{"formula": "Fe3NiAs4", "sg": "Pm", "case": "element: Fe", "xc": "DFT (r2SCAN)", "maximum isomer shift difference Δδ between ⁵⁷Fe sites [mm/s]": 0.02, "iron-57 quadrupolar splitting (QS) [mm/s]": 0.52}